First-principles data

We ran DFT-r2SCAN on CdZn4SeTe4 (Cm) and found that its electron band mass is 0.13 m₀.

We ran MACE-MPA-0 (machine-learned potential) on GaAlSb2 (Cm) and found that its formation enthalpy is -0.17 eV per atom.

When ThCr2Si2-type NpCo2Si2 is calculated with DFT (LDA), the atomic volume is 13.7 Å^3/atom.

We ran SG4 on Zr2WRu3Si3 (Amm2) ((001)-plane biaxial strain: -3%) and found that its atomic volume is 14.4 Å^3/atom.

We ran r²SCAN+rVV10 on Ge3Sc2Se3Te3 (R3m) ((0001)-plane biaxial strain: +1.2%) and found that its a-axis lattice constant is 3.982 Å, its c-axis lattice parameter is 64.89 Å, its theoretical density is 5.185 g/cm^3, its average distance from each atom to its closest neighbor is 2.725 Å, its shortest Te–neighbor distance in the first coordination shell is 2.737 Å and its first-shell Te bond distance (max.) is 2.758 Å.

When VMn2Si (P4/mmm) is calculated with WC, the M_orb for the most magnetic atomic species is 0.015 Bohr magnetons.

We ran rev-vdW-DF2 on SnSi3O6 (R3) and found that its shear modulus (VRH average) is 26.98 GPa, its Young's modulus E in the Hill approximation is 69.42 GPa, its elastic constant C11 is 224.7 GPa, its elastic constant C12 is 78.60 GPa and its elastic constant C13 is 8.21 GPa.

When La2SbSe (Fd-3m) (-1.2% biaxial strain in the (001) plane) is calculated with OFR2 (remark: doubtful: differences from other cells or methods may come from unequal k-meshes, smearings or other settings), the DOS within ~0.4 eV of E_F is 0.464 states/eV per atom.

When Cd3HgSe4 (R3m) is calculated with Stillinger-Weber (force field), the atomic volume is 27.8 Å^3/atom.

When Au2CuSn (Fm-3m) (at 6 GPa) is calculated with WC, the DOS within ~0.2 eV of E_F is 0.263 states/eV per atom and the avg. Fermi velocity v_F is 9.444 10⁵ m/s.

When Nb2CoAl3 (R-3m) is calculated with DFT-PBEsol, the atomic volume is 14.5 Å^3/atom.

We ran rVV10 on C7H5F2NO (P2_1) and found that its calculated bandgap energy is 3.65 eV.

When Sn4SO7 (R3) (under +4.5% shear between [0001] and [1-100]) is calculated with WC, the calculated bandgap energy is 0.17 eV.

We ran DFT-r2SCAN on NbVRu3Si2 (R3m) (+2% biaxial strain in the (0001) plane) and found that its average in-plane normal stress (+ tensile, − compressive) is 8.151 GPa.

We ran PBEsol+DMFT on TiRuAs (P-62m) (at the lattice parameters of TiFeAs) and found that its highest long-lived on-site d-electron moment in the paramagnetic (PM) phase is 0.122 Bohr magnetons, its maximum instantaneous local moment of a d shell is 1.580 Bohr magnetons and its ratio of the quasiparticle effective mass to the band mass is 1.149.

We ran AM05 on PbMgS2 (P3m1) (pressure: 8 GPa) and found that its electron band mass is 0.46 m₀.

When BaSrBi4O12 (C2/m) ((001)-plane biaxial strain: +0.8%) is calculated with DFT-PBEsol, the electron band mass is 0.41 m₀.

When BeHg3S4 (P-43m) (biaxially strained by +2.4% in the (001) plane, cell otherwise fixed) is calculated with M06-SX, the calculated bandgap energy is 1.40 eV.

We ran PBE0-1/3 on Mg4VO5 (I4/m) (spins up-up-down) and found that its calculated bandgap energy is 4.67 eV.

When FeIr3 (P6_3/mmc) (at the lattice parameters of MoIr3) is calculated with DFT-r2SCAN (remark: doubtful), the DOS within ~0.2 eV of E_F is 1.016 states/eV per atom.

When SrSe2 (C2/c) (on the lattice of CaSe2) is calculated with DFT-PBEsol, the elastic-constant Debye temperature T_D is 209.9 K.

We ran DFT-r2SCAN on Ti2Ag (I4/mmm) and found that its DOS within ~0.2 eV of E_F is 0.591 states/eV per atom and its avg. Fermi velocity v_F is 3.685 10⁵ m/s.

When MgLaPt (C2/m) (at 2 GPa) is calculated with BEEF-vdW, the atomic volume is 24.5 Å^3/atom.

We ran optPBE-vdW on Fe2Ni9As (P4/mmm) (pressure: 2.5 GPa) and found that its DOS within ~0.4 eV of E_F is 0.945 states/eV per atom, its spin polarization ratio near the Fermi energy is -47.96 % and its largest on-site spin moment is 2.901 Bohr magnetons.